Calculated properties

Q: What does DFT (r2SCAN) give for Ra2PtAmO6 in No. 225?
A: The net magnetic moment is 0.50 μB/atom.

Task: estimate the r2SCAN + SOC result for NiPt2Cu in No. 123.
Answer: magnetic anisotropy constant -1.84 MJ/m³ and magnetic anisotropy energy -0.61 meV per magnetic atom

Q: What does r2SCAN + SOC give for TiMo2Se4S2 in No. 156 (remark: The undoped crystal's own electrons and holes change the coefficient by 10 μV/K or more up to 10²⁰ per cm³ at 300 K, up to 10²⁰ at 600 K and up to 10²¹ at 900 K, and the second set's often at heavier doping and lower temperature too. Those values, of which some even have their sign reversed, hang on the overlap, and on giving electrons and holes the same relaxation time. r2SCAN can close a real gap. HSE06 gives these bands a gap of 0.05 eV)?
A: The undoped Seebeck coefficient (c, 300 K) is -20 μV/K, the undoped Seebeck coefficient (c, 600 K) is 172 μV/K and the undoped Seebeck coefficient (c, 900 K) is 217 μV/K.

Q: What does r2SCAN with hybrid band edges give for a Sc0.9Ti0.1O1.55/GaN gate stack (remark: a learned potential made the glass; this method failed a lab check: barrier for electrons)?
A: The electron barrier is 1.472 eV.

Task: estimate the r2SCAN with HSE06 band edges result for vanadium substituting for strontium in Ba3SrO4 in No. 65 (remark: further charges may be stable).
Answer: emission width at 300 K (hole capture at charge +2) 0.68 eV

Q: What does HSE06 + SOC give for In0.25Ga0.75P/In0.4375Al0.5Ga0.0625P, strained to In0.25Ga0.75P (001)?
A: The electron barrier from the first layer into the second is -0.341 eV.

Task: estimate the r2SCAN with HSE06 band edges result for gadolinium substituting for copper in CuAlS2 in No. 115 (remark: 4f levels left out).
Answer: transition level above valence band (0/-1) 2.59 eV, transition level below conduction band (0/-1) 0.17 eV, transition level above valence band (-1/-2) 2.64 eV and transition level below conduction band (-1/-2) 0.11 eV

Task: estimate the DFT (r2SCAN) result for SrIrBN in No. 129.
Answer: daylight through a 10 nm film 37 %

Q: What does r2SCAN+rVV10 with HSE06 band edges give for Pna21 BiInO3(110) on I41/amd Mg2NF(001)?
A: The conduction offset (film less substrate) is -1.26 eV.

Q: What does r2SCAN + SOC give for Y2CrZnAs2O2 in No. 115?
A: The orbital moments (spins along c, Cr) is 0.000 μB and the orbital moments (spins along a, Cr) is -0.002 μB.

Task: estimate the DFT (r2SCAN) result for lacunar spinel GaMo4Se8.
Answer: band centre from the valence band top (filled shells, Se 4p) -3.32 eV

Q: What does r2SCAN + SOC give for ScCoAs in No. 62?
A: The magnetic anisotropy constant is 0.058 MJ/m³, the magnetic anisotropy energy is 0.016 meV per magnetic atom, the magnetic anisotropy field is 0.59 T, the magnetic hardness parameter is 1.10 and the bound on the energy product is 12 kJ/m³.

Q: What does DFT (r2SCAN) give for Rb2KMgF6 in No. 87?
A: The spin wave stiffness is 179 meV Å² and the exchange stiffness is 0.41 pJ/m.

Task: estimate the r2SCAN + SOC result for Fe6NiPd5 in No. 71.
Answer: magnetic anisotropy constant 0.80 MJ/m³, magnetic anisotropy energy 0.11 meV per magnetic atom, magnetic anisotropy field 1.3 T, magnetic hardness parameter 0.65 and bound on the energy product 469 kJ/m³

Q: What does DFT (r2SCAN) give for Ir2ZnGe in No. 123?
A: The field gradient Vzz (Ir) is -0.49 ×10²¹ V/m², the field gradient's asymmetry (Ir) is 0.00, the quadrupole coupling size (Ir) is 9.64 MHz and the highest NQR line (Ir) is 4.82 MHz.

Q: What does r2SCAN + SOC give for YTiAu4 in No. 123?
A: The magnetic anisotropy constant is 0.055 MJ/m³ and the magnetic anisotropy energy is 0.039 meV per magnetic atom.

Q: What does r2SCAN+rVV10 with HSE06 band edges give for a nitrogen antisite on the antimony site in hexagonal antiperovskite Ba3SbN (under the most favorable growth conditions for the defect)?
A: The formation energy with Fermi level in mid gap is 2.07 eV.

Q: What does HSE06 + SOC give for holes in α-CsHF2 in I4/mcm?
A: The highest power factor over relaxation time (300 K) is 9.6 ×10¹⁰ W/(m K² s), the highest power factor over relaxation time (600 K) is 15 ×10¹⁰ W/(m K² s) and the highest power factor over relaxation time (900 K) is 15 ×10¹⁰ W/(m K² s).

Q: What does DFT (r2SCAN) give for LuTc deposited on SiO2 (remark: a learned potential made the glass; the effective work function missed its lab check)?
A: The unrelaxed work of separation is 2.641 J/m².

Q: What does DFT (r2SCAN) give for CaVOS2 in C2/m?
A: The magnetisation is 0.075 T and the spin polarisation at Fermi level is 73 %.

Task: estimate the DFT (r2SCAN) result for CoIr2 in No. 164.
Answer: field gradient Vzz (Ir) 2.61 ×10²¹ V/m² and field gradient's asymmetry (Ir) 0.00

Q: What does r2SCAN + SOC give for Ta3Mn4Al in No. 123?
A: The orbital moments (spins along c, Al) is -0.004 μB and the orbital moments (spins along a, Al) is -0.005 μB.

Q: What does DFT (r2SCAN) give for LaPt3Cu2 in P6/mmm?
A: The field gradient Vzz (Pt) is -29.5 ×10²¹ V/m² and the field gradient's asymmetry (Pt) is 0.40.

Task: estimate the r2SCAN + SOC result for ScFeCo2C in No. 123.
Answer: orbital moments (spins along c, Co) 0.022 μB and orbital moments (spins along a, Fe) 0.027 μB